formula; symmetry; system; theory; result
W3Al2Si4(0 0 1) slab; C2, no. 5; -; r2SCAN; "adsorption energy of O by r2SCAN -1.46 eV; adsorption energy of C by r2SCAN 1.80 eV; adsorption energy of C less that of O by r2SCAN 3.26 eV"
HfAl2Ge(1 1 2) slab; I4/mmm, no. 139; -; r2SCAN; adsorption energy of O by r2SCAN -1.775 eV
tetragonal MoB(1 1 2) slab; -; slab: large; r2SCAN; adsorption energy of O by r2SCAN -1.06 eV
ordered TiGe0.25Si0.75(0 1 4) slab; P21/m, no. 11; -; r2SCAN; adsorption energy of O by r2SCAN -1.586 eV